hydroxylated monoclinic ZrO2(001) surface bearing 7.5 bridging OH/nm², after 7.5 OH/nm² were substituted by F, reaction OH(surface) + 1/2 F2(g) → F(surface) + 1/2 O2(g) + 1/2 H2(g), 1.07 nm² cell
functional: rev-vdW-DF2//r2SCAN+rVV10
remark: not checked against measurements
average ΔE of reaction over the coverage range from zero to the present coverage: -0.67 eV

Br-covered Rh(111) at a coverage of 16.1 Br atoms/nm², starting from the clean surface, reaction 1/2 Br2(g) → Br(surface), 0.75 nm² cell
functional: rev-vdW-DF2//r2SCAN+rVV10
remark: r2SCAN+rVV10 missed its lab check; a rebuilt layer, which a real surface needn't reach; r2SCAN+rVV10's magnetism here may be an artefact
average ΔE of reaction over the coverage range from zero to the present coverage: -1.07 eV
interval-averaged reaction energy (coverage from 12.1/nm² to the current coverage): -0.60 eV

I-covered (3.8 per nm²) rearranged C54-TiSi2(001), starting from the bare surface, reaction HI(g) → I(surface) + 1/2 H2(g), 1.57 nm² cell
functional: rev-vdW-DF2//r2SCAN+rVV10
remark: not checked against measurements; a rebuilt layer, which a real surface needn't reach; r2SCAN+rVV10's magnetism here may be an artefact
average ΔE of reaction over the coverage range from zero to the present coverage: -1.97 eV

InP(110) slab, initially bare, with Cl surface coverage of 10.9 atoms per square nanometre, reaction Cl(g) → Cl(surface), 1.47 nm² cell
functional: r2SCAN+rVV10
remark: this method missed its lab check on metals; a rebuilt layer, which a real surface needn't reach
average ΔE of reaction over the coverage range from zero to the present coverage: -3.08 eV

initially bare Si0.5Ge0.5(100)-p(2×2) with buckled dimers after adsorption of 3.3 O per nm², reaction 1/2 O2(g) → O(surface), 1.23 nm² cell
functional: rev-vdW-DF2//r2SCAN+rVV10
remark: r2SCAN+rVV10 missed its lab check on metals; a rebuilt layer, which a real surface needn't reach; one random arrangement of the alloy
average ΔE of reaction over the coverage range from zero to the present coverage: -3.78 eV
interval-averaged reaction energy (coverage from 1.6/nm² to the current coverage): -3.86 eV

Cl-covered Pd(100) at a coverage of 13.2 Cl atoms/nm², starting from the clean surface, reaction Cl(g) → Cl(surface), 1.21 nm² cell
functional: rev-vdW-DF2//r2SCAN+rVV10
remark: r2SCAN+rVV10 missed its lab check; a rebuilt layer, which a real surface needn't reach; its electronic state is in doubt; r2SCAN+rVV10's magnetism here may be an artefact
average ΔE of reaction over the coverage range from zero to the present coverage: -2.66 eV

initially bare Ge(100), with buckled dimers (p(2×2)), after adsorbing 4.7 I per nm², reaction I(g) → I(surface), 1.28 nm² cell
functional: rev-vdW-DF2//r2SCAN+rVV10
remark: r2SCAN+rVV10 missed its lab check on metals
average ΔE of reaction over the coverage range from zero to the present coverage: -2.54 eV

GaN(0001), with NH2 on three in four of the top Ga atoms and NH3 on the rest, after replacing 2.9 NH2 per nm² by Br, reaction NH2(surface) + HBr(g) → Br(surface) + NH3(g), 1.05 nm² cell
functional: r2SCAN+rVV10
remark: not checked against measurements; a rebuilt layer, which a real surface needn't reach; the polar slab has an unscreened field
average ΔE of reaction over the coverage range from zero to the present coverage: -1.11 eV
interval-averaged reaction energy (coverage from 1.0/nm² to the current coverage): -1.03 eV